Simulation summary

## monoclinic HfO2 in P21/c, interstitial C, charge +3, spin 1/2, about C1 symmetry, nucleus: O with 4 Hf at 2.10 to 2.29 Å, 2.44 Å from the atom with the most spin
r²SCAN on HSE06 geometries results
remark: this charge is never the stable one
e²qQ/h for ¹⁷O: -1.24 MHz
Voronoi atomic spin population ρ: 0.044 electrons

## alpha-quartz SiO2 in P3221, Mg–F complex (Mg_Si–F_i), charge -2, spin 1/2, about C1 symmetry, nucleus: O with 1 Si at 1.67 Å and 1 Mg at 2.19 Å, part of the defect and with the most spin
r²SCAN on HSE06 geometries results
e²qQ/h for ¹⁷O: -12.9 MHz
Voronoi atomic spin population ρ: 0.819 electrons